Simulation summary

formula, symmetry, method, average volume per atom [Å^3/atom]
Ac₃B₂Ir₇, No. 166, r2SCAN, 17.4